Computed values

Compound, Space group, Case, Functional, Result
AlTaO4, I41/a, -, hybrid DFT (HSE06), calculated least direct gap 5.33 eV; calculated band gap with spin-orbit coupling 5.27 eV
B3FeMn, #63, -, DFT (r2SCAN), density 6.04 g/cm³; energy above competing phases 31 meV/atom; cohesive energy 5.58 eV/atom; states at Fermi level 0.25 per eV per atom
CdHgTe2, #65, -, r2SCAN+rVV10, density 6.45 g/cm³; energy above competing phases 62 meV/atom; cohesive energy 2.05 eV/atom
Cs8Pt, I4/m, -, DFT (r2SCAN), energy of formation 0.0 eV/atom
AuIn4Te2, #164, -, r2SCAN+rVV10, energy of formation -0.2 eV/atom
β-gallia (100) surface, -, -, DFT (r2SCAN), surface energy 0.7 J/m2
Cu4WO5, I-4, -, r2SCAN+U, energy of formation -1.1 eV/atom
CoFeGa, #164, -, "r2SCAN, Reuss's bound at 300 K", Reuss bulk modulus at 300 K by r2SCAN 152.2 GPa
Hg4Ga2Te6IBr, P1, -, r2SCAN+rVV10, energy of formation -0.3 eV/atom
Ag2BeGeTe4, #82, -, r2SCAN+rVV10, net moment 0.0 μB/atom
BiRhSe, #61, temperature: 300, "derived from AMSET without the carriers' screening of phonons (r2SCAN's bands fitted to HSE06's, with spin-orbit coupling), and from the phonons' Boltzmann equation (r2SCAN+rVV10)", peak figure of merit with electrons at 600 K for the lattice scaled from 300 K 0.58
HgTe2Zn, #160, temperature: 300, DFT (r2SCAN), lattice thermal conductivity in its best direction at 300 K by the Boltzmann equation in r2SCAN 1.86 W/(m K); mean lattice thermal conductivity with one isotope of each element at 300 K by the Boltzmann equation in r2SCAN 1.69 W/(m K); share of the heat-carrying phonons' scattering that is by four-phonon collisions at 300 K by the Boltzmann equation in r2SCAN 28.3 %; free path beyond which half of the heat is carried at 300 K by the Boltzmann equation in r2SCAN 16.4 nm; lattice thermal conductivity along a at 300 K by the Boltzmann equation in r2SCAN 1.86 W/(m K); lattice thermal conductivity along b at 300 K by the Boltzmann equation in r2SCAN 1.86 W/(m K)